Simulation summary

DFT-PBE predicts that tetragonal Mn₂Ca₂N [P4/mmm] (+1% (001) biaxial strain) has a lattice constant a of 5.111 Å, a lattice constant c of 3.731 Å, a density of 3.476 g/cm³, a mean distance to the nearest neighbour of 2.401 Å, a shortest distance from Mn to its first shell of neighbours of 1.866 Å and a longest distance from Mn to its first shell of neighbours of 3.164 Å.